Computed values

crystal  symmetry  system  functional  remark  result
hexagonal SiC (carborundum)  No. 186  C vacancy at the C-core 90° Shockley partial in the basal plane, 4H polytype, Burgers vector 1/3⟨1-100⟩, line along ⟨11-20⟩, glide plane (0001), core structure: glide set, with the double-period reconstruction, one defect per 12.3 Å of line  r²SCAN  not checked against measurements  charge transition level ε(0/-2) at the dislocation core, relative to the bulk VBM 2.07 eV; bulk defect level (+2/+1) above Ev 1.23 eV; bulk defect level (+1/0) above Ev 1.44 eV; bulk defect level (0/-1) above Ev 2.24 eV; bulk defect level (-1/-2) above Ev 2.36 eV
GaAs  F-43m  Ga vacancy at the As core of the 30° Shockley partial, Burgers vector 1/6⟨112⟩, line along ⟨110⟩, glide plane (111), core structure: glide set, with its core atoms paired along the line, one defect per 16.0 Å of line  HSE06 on r2SCAN geometries  not checked against measurements; includes the potential of a charged line, which depends on the cell  charge transition level ε(+1/-1) at the dislocation core, relative to the bulk VBM 0.50 eV; charge transition level ε(-1/-2) at the dislocation core, relative to the bulk VBM 0.53 eV; charge transition level ε(-2/-3) at the dislocation core, relative to the bulk VBM 0.81 eV
GaN  P63mc  Si on Ga's site at the threading screw (c-type) dislocation, Burgers vector [0001], line along [0001], lowest core structure found, one defect per 10.4 Å of line  r²SCAN  not checked against measurements  charge transition level ε(+1/-1) at the dislocation core, relative to the bulk VBM 2.11 eV
cubic Si (elemental silicon)  No. 227  tungsten interstitial at the 30° Shockley partial, Burgers vector 1/6⟨112⟩, line along ⟨110⟩, glide plane (111), core structure: glide set, with its core atoms paired along the line, one defect per 15.4 Å of line  r²SCAN  not checked against measurements  charge transition level ε(+1/0) at the dislocation core, relative to the bulk VBM 0.19 eV; bulk defect level (+1/0) above Ev 0.12 eV